Relaxed structures from a DFT study of Fe on B's site at the B core of the 30° Shockley partial in BAs (F-43m)

They can include metastable forms and reference structures, such as a clean host or a free molecule. Learned potentials proposed many of the starting structures, and made any amorphous part.

The defect in the perfect supercell (As288B287Fe, charge -1), relaxed in r2SCAN:
576
Lattice="17.5808 -16.5754 0 17.5808 16.5754 0 0 0 13.5337" pbc="T T T"
B 17.576 -16.574 0
As 17.579 -14.502 0
B 19.531 -13.813 0
As 13.674 -11.737 0
As 19.533 -11.741 0.001
B 21.485 -11.052 0
B 15.627 -11.047 0
As 9.767 -8.976 0
As 15.628 -8.976 0
As 21.488 -8.978 0
B 11.72 -8.285 0
B 17.581 -8.287 0
B 23.441 -8.29 -0.001
As 11.721 -6.215 0
As 17.584 -6.215 0
B 7.812 -5.524 0
B 13.674 -5.525 0
B 19.537 -5.525 -0.001
As 7.812 -3.453 0
As 13.675 -3.454 0
As 19.539 -3.453 0
B 3.903 -2.763 0
B 9.766 -2.763 0
B 15.629 -2.764 0
B 21.492 -2.763 -0.001
As 3.903 -0.692 0
As 9.766 -0.692 0
As 15.63 -0.693 0
As 21.492 -0.691 0
As 27.346 -0.68 0.004
B 5.857 -0.002 0
B 11.721 -0.002 0
B 17.583 -0.001 0
B 23.445 0.002 -0.001
As 5.857 2.068 0
As 11.721 2.07 0
As 17.583 2.071 0
As 23.443 2.074 0
As 29.301 2.077 0.001
B 7.812 2.757 0.002
B 13.677 2.756 0
B 19.536 2.763 0
B 25.395 2.769 0
B 31.254 2.768 0
As 7.81 4.828 0
As 13.676 4.827 0.003
As 19.535 4.835 0
As 25.394 4.839 0
B 15.628 5.525 -0.001
B 21.488 5.527 0
B 27.348 5.529 0
As 9.745 7.587 0.036
As 15.632 7.598 0.002
As 21.487 7.599 0
B 17.583 8.289 0.001
B 23.44 8.29 0
As 11.74 10.319 0.035
As 17.578 10.361 0
As 23.439 10.361 0
B 19.531 11.051 0
As 19.529 13.123 0
B 15.616 13.815 -0.001
B 11.756 8.267 0.062
B 16.602 -13.812 1.692
As 16.603 -11.74 1.692
As 22.464 -11.741 1.692
B 12.697 -11.046 1.692
B 18.556 -11.05 1.692
As 12.697 -8.976 1.692
As 18.557 -8.978 1.692
As 24.414 -8.976 1.695
B 8.79 -8.285 1.692
B 14.651 -8.286 1.692
B 20.51 -8.287 1.692
B 26.362 -8.272 1.707
As 8.79 -6.214 1.692
As 14.652 -6.215 1.692
As 20.514 -6.215 1.691
As 26.373 -6.204 1.69
B 10.743 -5.524 1.692
B 16.606 -5.526 1.691
B 22.467 -5.526 1.69
B 28.321 -5.518 1.679
As 4.881 -3.453 1.692
As 10.744 -3.453 1.692
As 16.607 -3.455 1.691
As 22.472 -3.452 1.69
As 28.318 -3.443 1.673
B 6.835 -2.763 1.692
B 12.698 -2.763 1.692
B 18.56 -2.764 1.691
B 24.426 -2.76 1.685
B 30.274 -2.763 1.687
As 0.973 -0.691 1.691
As 6.835 -0.692 1.692
As 12.698 -0.692 1.692
As 18.561 -0.692 1.691
As 24.423 -0.686 1.692
As 30.274 -0.689 1.688
B 2.927 0 1.692
B 8.789 -0.003 1.692
B 14.653 -0.004 1.692
B 20.514 0 1.691
B 26.373 0.017 1.692
B 32.228 0.001 1.691
As 2.928 2.072 1.692
As 8.789 2.067 1.693
As 14.653 2.067 1.692
As 20.513 2.072 1.691
As 26.369 2.082 1.696
As 32.229 2.073 1.691
B 4.881 2.762 1.692
B 10.743 2.757 1.693
B 16.606 2.761 1.692
B 22.466 2.765 1.691
B 28.324 2.769 1.692
As 10.745 4.827 1.695
As 16.605 4.833 1.692
As 22.465 4.836 1.692
As 28.324 4.838 1.692
B 6.837 5.525 1.693
B 12.706 5.497 1.706
B 18.558 5.525 1.692
B 24.418 5.529 1.692
As 12.708 7.556 1.71
As 18.558 7.598 1.692
As 24.417 7.6 1.692
B 14.65 8.285 1.692
B 20.511 8.289 1.692
As 14.643 10.361 1.686
As 20.509 10.361 1.692
B 16.6 11.049 1.692
B 22.462 11.052 1.692
As 16.597 13.123 1.689
B 18.552 13.812 1.692
As 17.578 -14.503 3.383
B 19.532 -13.813 3.384
As 13.673 -11.739 3.384
As 19.533 -11.741 3.383
B 15.626 -11.049 3.384
B 21.486 -11.05 3.384
As 9.767 -8.975 3.384
As 15.627 -8.977 3.383
As 21.486 -8.977 3.384
B 11.72 -8.285 3.383
B 17.58 -8.287 3.383
B 23.438 -8.286 3.385
As 11.721 -6.215 3.383
As 17.582 -6.216 3.383
As 23.443 -6.213 3.383
B 7.812 -5.524 3.383
B 13.674 -5.525 3.383
B 19.536 -5.525 3.383
B 25.397 -5.522 3.382
As 7.812 -3.453 3.383
As 13.675 -3.454 3.383
As 19.538 -3.453 3.383
As 31.249 -3.452 3.38
As 25.398 -3.448 3.381
B 3.903 -2.763 3.383
B 9.766 -2.763 3.384
B 15.63 -2.766 3.383
B 21.492 -2.763 3.382
B 27.354 -2.76 3.377
As 3.904 -0.691 3.383
As 9.767 -0.693 3.384
As 15.631 -0.695 3.383
As 21.491 -0.69 3.383
As 27.347 -0.686 3.381
As 33.204 -0.691 3.382
B 5.858 -0.001 3.384
B 11.721 -0.004 3.384
B 17.583 -0.002 3.383
B 23.444 0.002 3.383
B 29.301 0.002 3.382
As 5.859 2.071 3.384
As 11.722 2.067 3.385
As 17.583 2.07 3.383
As 23.443 2.075 3.384
As 29.3 2.074 3.383
B 13.679 2.75 3.389
B 7.812 2.761 3.384
B 19.536 2.762 3.383
B 25.394 2.772 3.385
B 31.253 2.765 3.383
As 7.813 4.833 3.384
As 13.68 4.817 3.391
As 19.535 4.834 3.383
As 25.393 4.841 3.385
B 9.766 5.525 3.383
B 15.629 5.522 3.385
B 21.488 5.527 3.383
B 27.347 5.529 3.384
As 9.766 7.599 3.387
As 15.627 7.596 3.384
As 21.488 7.599 3.383
B 11.721 8.285 3.382
B 17.581 8.288 3.384
B 23.44 8.291 3.383
As 11.716 10.361 3.376
As 17.578 10.36 3.383
As 23.439 10.362 3.383
B 13.67 11.05 3.38
B 19.532 11.05 3.384
As 19.53 13.123 3.383
B 15.623 13.812 3.383
B 17.577 16.575 3.383
B 16.602 -13.812 5.075
As 16.603 -11.741 5.075
As 22.464 -11.741 5.075
B 12.696 -11.048 5.075
B 18.556 -11.05 5.075
As 12.697 -8.977 5.075
As 18.557 -8.978 5.075
As 24.417 -8.977 5.075
B 8.79 -8.285 5.075
B 14.65 -8.287 5.075
B 20.509 -8.287 5.075
As 8.79 -6.214 5.075
As 14.651 -6.215 5.075
As 20.513 -6.215 5.075
As 26.372 -6.212 5.075
B 10.743 -5.524 5.075
B 16.605 -5.526 5.075
B 22.466 -5.524 5.075
B 28.328 -5.527 5.075
As 4.881 -3.452 5.075
As 10.744 -3.454 5.075
As 16.607 -3.455 5.075
As 22.469 -3.452 5.075
As 28.323 -3.451 5.075
B 6.835 -2.763 5.075
B 12.698 -2.765 5.075
B 18.56 -2.764 5.075
B 24.422 -2.761 5.075
B 30.277 -2.764 5.075
As 0.973 -0.691 5.075
As 6.835 -0.691 5.075
As 12.699 -0.694 5.075
As 18.561 -0.692 5.075
As 24.421 -0.688 5.075
As 30.275 -0.69 5.075
B 2.927 0 5.075
B 8.789 -0.001 5.075
B 14.655 -0.009 5.075
B 20.514 -0.001 5.075
B 26.374 0.004 5.075
B 32.229 0 5.075
As 2.928 2.072 5.075
As 8.79 2.07 5.075
As 14.656 2.058 5.075
As 20.513 2.072 5.075
As 26.37 2.077 5.075
As 32.229 2.072 5.075
B 4.882 2.762 5.075
B 10.744 2.76 5.075
B 16.607 2.759 5.075
B 22.465 2.765 5.075
B 28.325 2.766 5.075
As 10.744 4.833 5.075
As 16.607 4.832 5.075
As 22.465 4.837 5.075
As 28.324 4.837 5.075
B 6.836 5.525 5.075
B 12.699 5.52 5.075
B 18.559 5.525 5.075
B 24.416 5.532 5.075
As 12.697 7.596 5.075
As 18.558 7.597 5.075
As 24.417 7.602 5.075
B 8.79 8.29 5.075
B 14.65 8.288 5.075
B 20.511 8.289 5.075
As 14.645 10.361 5.075
As 20.509 10.361 5.075
B 16.6 11.05 5.075
B 22.463 11.052 5.075
As 16.599 13.123 5.075
B 18.553 13.812 5.075
As 17.578 -14.503 6.767
B 19.532 -13.813 6.767
As 13.673 -11.739 6.767
As 19.533 -11.741 6.767
B 15.626 -11.049 6.767
B 21.486 -11.05 6.767
As 9.767 -8.975 6.767
As 15.627 -8.977 6.767
As 21.486 -8.977 6.766
B 11.72 -8.285 6.767
B 17.58 -8.287 6.767
B 23.438 -8.286 6.765
As 11.721 -6.215 6.767
As 17.582 -6.216 6.767
As 23.443 -6.213 6.767
B 7.812 -5.524 6.767
B 13.674 -5.525 6.767
B 19.536 -5.525 6.767
B 25.397 -5.522 6.768
As 7.812 -3.453 6.767
As 13.675 -3.454 6.767
As 19.538 -3.453 6.767
As 31.249 -3.452 6.771
As 25.398 -3.448 6.769
B 3.903 -2.763 6.767
B 9.766 -2.763 6.767
B 15.63 -2.766 6.768
B 21.492 -2.763 6.768
B 27.354 -2.76 6.773
As 3.904 -0.691 6.767
As 9.767 -0.693 6.766
As 15.631 -0.695 6.768
As 21.491 -0.69 6.767
As 27.347 -0.686 6.769
As 33.204 -0.691 6.768
B 5.858 -0.001 6.767
B 11.721 -0.004 6.766
B 17.583 -0.002 6.767
B 23.444 0.002 6.768
B 29.301 0.002 6.768
As 5.859 2.071 6.767
As 11.722 2.067 6.765
As 17.583 2.07 6.767
As 23.442 2.075 6.766
As 29.3 2.074 6.767
B 13.679 2.749 6.761
B 7.812 2.761 6.767
B 19.536 2.762 6.767
B 25.394 2.772 6.765
B 31.253 2.765 6.767
As 7.813 4.833 6.766
As 13.68 4.817 6.759
As 19.535 4.834 6.767
As 25.393 4.841 6.765
B 9.766 5.525 6.767
B 15.629 5.522 6.766
B 21.488 5.527 6.767
B 27.347 5.529 6.766
As 9.767 7.599 6.763
As 15.627 7.596 6.766
As 21.488 7.599 6.767
B 11.721 8.285 6.768
B 17.581 8.288 6.766
B 23.44 8.291 6.767
As 11.717 10.361 6.775
As 17.578 10.36 6.767
As 23.439 10.362 6.767
B 13.67 11.05 6.771
B 19.532 11.05 6.766
As 19.53 13.123 6.767
B 15.623 13.812 6.768
B 17.577 16.575 6.767
B 26.362 -8.272 8.444
B 12.706 5.497 8.444
As 12.708 7.556 8.44
B 16.602 -13.812 8.459
As 16.603 -11.74 8.458
As 22.464 -11.741 8.459
B 12.697 -11.046 8.458
B 18.556 -11.05 8.458
As 12.697 -8.976 8.458
As 18.557 -8.978 8.458
As 24.414 -8.976 8.456
B 8.79 -8.285 8.459
B 14.651 -8.286 8.459
B 20.51 -8.287 8.458
As 8.79 -6.214 8.459
As 14.652 -6.215 8.459
As 20.514 -6.215 8.459
As 26.373 -6.205 8.461
B 10.743 -5.524 8.459
B 16.606 -5.526 8.459
B 22.467 -5.526 8.461
B 28.321 -5.518 8.472
As 4.881 -3.453 8.459
As 10.744 -3.453 8.459
As 16.607 -3.455 8.459
As 22.472 -3.452 8.46
As 28.318 -3.443 8.478
B 6.835 -2.763 8.458
B 12.698 -2.763 8.459
B 18.56 -2.764 8.459
B 24.426 -2.76 8.466
B 30.274 -2.763 8.463
As 0.973 -0.691 8.459
As 6.835 -0.692 8.458
As 12.698 -0.692 8.459
As 18.561 -0.692 8.459
As 24.423 -0.686 8.459
As 30.274 -0.689 8.462
B 2.927 0 8.458
B 8.789 -0.003 8.458
B 14.653 -0.004 8.459
B 20.514 0 8.459
B 26.373 0.017 8.458
B 32.228 0.001 8.459
As 2.928 2.072 8.459
As 8.789 2.067 8.457
As 14.653 2.067 8.458
As 20.513 2.072 8.459
As 26.369 2.082 8.454
As 32.229 2.073 8.459
B 4.881 2.762 8.458
B 10.743 2.757 8.457
B 16.606 2.761 8.459
B 22.466 2.765 8.459
B 28.324 2.769 8.458
As 10.746 4.827 8.456
As 16.605 4.833 8.459
As 22.465 4.836 8.459
As 28.324 4.838 8.458
B 6.837 5.525 8.458
B 18.558 5.525 8.459
B 24.418 5.529 8.458
As 18.558 7.598 8.458
As 24.417 7.6 8.459
B 14.65 8.285 8.458
B 20.511 8.289 8.458
As 14.643 10.361 8.465
As 20.509 10.361 8.459
B 16.6 11.049 8.458
B 22.462 11.052 8.459
As 16.597 13.123 8.461
B 18.552 13.812 8.459
As 13.674 -11.737 10.15
As 19.533 -11.741 10.15
As 21.488 -8.978 10.15
As 27.346 -0.68 10.146
B 5.857 -0.002 10.15
As 29.301 2.077 10.15
B 7.812 2.757 10.149
As 13.676 4.827 10.148
As 9.746 7.587 10.115
As 15.632 7.598 10.148
B 11.756 8.266 10.088
B 17.583 8.289 10.149
As 11.74 10.318 10.117
B 17.576 -16.574 10.15
As 17.578 -14.502 10.15
B 19.531 -13.813 10.15
B 21.485 -11.052 10.15
B 15.627 -11.047 10.15
As 9.767 -8.976 10.15
As 15.628 -8.976 10.15
B 11.72 -8.285 10.15
B 17.581 -8.287 10.15
B 23.441 -8.29 10.151
As 11.721 -6.215 10.15
As 17.584 -6.215 10.151
As 23.452 -6.214 10.152
B 7.812 -5.524 10.15
B 13.674 -5.525 10.15
B 19.537 -5.525 10.151
B 25.409 -5.518 10.154
As 7.812 -3.453 10.15
As 13.675 -3.454 10.15
As 19.539 -3.453 10.151
As 25.417 -3.443 10.155
As 31.239 -3.444 10.166
B 3.903 -2.763 10.15
B 9.766 -2.763 10.15
B 15.629 -2.764 10.15
B 21.492 -2.763 10.152
B 27.367 -2.734 10.182
As 3.903 -0.692 10.15
As 9.766 -0.692 10.15
As 15.63 -0.693 10.15
As 21.492 -0.691 10.151
As 33.203 -0.687 10.153
B 11.721 -0.002 10.15
B 17.583 -0.001 10.15
B 23.445 0.002 10.151
B 29.3 0.009 10.153
As 5.857 2.068 10.15
As 11.721 2.07 10.15
As 17.583 2.071 10.15
As 23.443 2.074 10.15
B 13.677 2.756 10.151
B 19.536 2.763 10.15
B 25.395 2.769 10.15
B 31.254 2.768 10.15
As 7.81 4.827 10.15
As 19.535 4.835 10.15
As 25.394 4.839 10.15
B 9.768 5.515 10.152
B 15.628 5.525 10.151
B 21.488 5.527 10.15
B 27.348 5.529 10.15
As 21.487 7.598 10.15
B 23.44 8.29 10.15
As 17.578 10.361 10.15
As 23.439 10.361 10.15
B 13.664 11.057 10.16
B 19.531 11.051 10.15
As 19.529 13.123 10.151
B 15.616 13.815 10.151
B 16.605 -13.805 11.842
As 22.453 -11.757 11.842
As 16.606 -11.736 11.842
B 12.697 -11.047 11.842
B 18.558 -11.047 11.842
As 12.697 -8.976 11.842
As 18.559 -8.976 11.842
As 24.396 -9.019 11.842
B 8.79 -8.285 11.842
B 14.651 -8.286 11.842
B 20.512 -8.286 11.842
B 26.3 -8.309 11.842
As 26.334 -6.257 11.842
As 8.79 -6.214 11.842
As 14.652 -6.215 11.842
As 20.518 -6.214 11.842
B 10.743 -5.524 11.842
B 16.606 -5.525 11.842
B 22.472 -5.524 11.842
As 4.881 -3.453 11.842
As 10.744 -3.453 11.842
As 16.607 -3.454 11.842
As 22.473 -3.452 11.842
As 28.324 -3.523 11.842
B 6.835 -2.763 11.842
B 12.698 -2.763 11.842
B 18.561 -2.763 11.842
B 24.426 -2.762 11.842
B 30.241 -2.734 11.842
As 0.971 -0.692 11.842
As 6.835 -0.691 11.842
As 12.698 -0.692 11.842
As 18.561 -0.691 11.842
As 24.424 -0.689 11.842
As 30.282 -0.68 11.842
B 2.924 -0.004 11.842
B 8.789 -0.001 11.842
B 14.653 -0.004 11.842
B 20.514 0 11.842
B 26.375 0.009 11.842
B 32.23 0.017 11.842
As 2.924 2.066 11.842
As 8.789 2.07 11.842
As 14.653 2.067 11.842
As 20.513 2.072 11.842
As 26.371 2.077 11.842
As 32.235 2.081 11.842
B 4.874 2.752 11.842
B 10.744 2.761 11.842
B 16.606 2.761 11.842
B 22.466 2.765 11.842
B 28.325 2.768 11.842
As 10.744 4.834 11.842
As 16.605 4.833 11.842
As 22.465 4.836 11.842
As 28.324 4.838 11.842
B 6.819 5.498 11.842
B 12.695 5.515 11.842
B 18.558 5.525 11.842
B 24.418 5.529 11.842
As 12.739 7.587 11.842
As 18.558 7.598 11.842
As 24.417 7.6 11.842
B 14.669 8.303 11.842
B 20.511 8.289 11.842
Fe 10.746 9.191 11.843
As 14.646 10.37 11.842
As 20.508 10.361 11.842
B 16.6 11.053 11.842
B 22.462 11.051 11.842
As 16.596 13.125 11.842
B 18.551 13.812 11.842
As 23.452 -6.214 13.532
B 25.409 -5.518 13.531
As 25.417 -3.443 13.53
As 31.239 -3.443 13.519
B 27.367 -2.734 13.503
As 33.204 -0.687 13.531
B 29.3 0.009 13.532
B 9.768 5.515 13.532
B 13.664 11.057 13.525
